According to OFR2, Mg4Zn3O7 in I4/mmm has a hole mass (harmonic mean over directions) of 0.847 m_e.
At the DFT-PBEsol level, Ba4SrN2S2 in C2/m (remark: doubtful) shows a hole mass (harmonic mean over directions) of 1.487 m_e.
At the DFT-PBEsol level, Fr2NbSeCl5 in I4mm shows a hole mass (harmonic mean over directions) of 1.510 m_e, a shear modulus (Hill average) of 5.36 GPa, a Young's modulus (Hill average) of 13.84 GPa, an elastic constant C11 of 20.86 GPa and an elastic constant C12 of 5.91 GPa.
At the MS-B86bl level, BaPbHf2O6 in Imm2 (remark: doubtful) shows a hole mass (harmonic mean over directions) of 1.189 m_e.
At the v2-sregTM level, CaMgAgAlS4 in I-4 shows a hole mass (harmonic mean over directions) of 1.901 m_e.
According to DFT-r2SCAN, ordered In0.4Ga0.2Al0.4Sb in R3m (remark: doubtful: the gap is so narrow that the bands may be inverted) has a hole mass (harmonic mean over directions) of 0.078 m_e.
According to DFT-PBEsol, Ra3Sr3S2O4 in P-1 has a hole mass (harmonic mean over directions) of 0.914 m_e, a shear modulus (Hill average) of 26.07 GPa, a Young's modulus (Hill average) of 64.24 GPa, a highest zone-centre vibration of the computed cell of 364.2 cm⁻¹, a Poisson's ratio (Hill average) of 0.232 and a longitudinal speed of sound in a polycrystal of 3.458 km/s.
According to WC, ordered HfPtGe0.5Sn0.5 in R3m has a hole mass (harmonic mean over directions) of 0.383 m_e.
According to optPBE-vdW, Mg2ScAl3O8 in Cm (remark: doubtful) has a hole mass (harmonic mean over directions) of 1.724 m_e.
According to rVV10+U, Cu2MgSiSeSTe2 in Cm has a hole mass (harmonic mean over directions) of 0.438 m_e, a shear modulus (Hill average) of 21.38 GPa, a Young's modulus (Hill average) of 56.29 GPa, a highest zone-centre vibration of the computed cell of 412.6 cm⁻¹, a Poisson's ratio (Hill average) of 0.316 and a longitudinal speed of sound in a polycrystal of 4.191 km/s.
According to TASK, GaNbO4 in P2/c (remark: doubtful) has a hole mass (harmonic mean over directions) of 2.215 m_e.
At the TASK level, Pb6S2Te3Se in Amm2 shows a hole mass (harmonic mean over directions) of 0.247 m_e.
According to vdW-DF3-opt2, Pb2Cl5F in I4mm (remark: doubtful) has a hole mass (harmonic mean over directions) of 1.914 m_e.
According to DFT-PBEsol, Cs2SeF4Cl2 in I4/m has a hole mass (harmonic mean over directions) of 3.403 m_e, an elastic constant C44 of 2.77 GPa, a Poisson's ratio (Hill average) of 0.042, a longitudinal speed of sound in a polycrystal of 1.590 km/s and a transverse speed of sound in a polycrystal of 1.099 km/s.
According to DFT-PBEsol, BaPdS2O6 in C2/c has a hole mass (harmonic mean over directions) of 1.750 m_e, a shear modulus (Hill average) of 14.32 GPa, a Young's modulus (Hill average) of 38.28 GPa, a Poisson's ratio (Hill average) of 0.336 and a longitudinal speed of sound in a polycrystal of 3.731 km/s.
According to WC, ordered CdPbSe0.5Te1.5 in P3m1 has a hole mass (harmonic mean over directions) of 0.939 m_e.